## OH-terminated m-HfO2(001) (7.6 bridging OH nm⁻²), surface Hf atom (bonded to 6 O, and to F of the adsorbate; 1.2 Å below the adsorbate-free surface's top heavy atom) beside intact adsorbed BF3, surface coverage 0.95 nm⁻²
r²SCAN ΔSCF on r²SCAN+rVV10 geometries results
remark: its lab check passed, but had no case like this; its calibration, in a metal, may not carry over; less sure for a transition metal in a compound
Hf 4f7/2 core-level binding energy (CLBE, from the surface's pre-adsorption vacuum level, aligned to one measured peak): 21.85 eV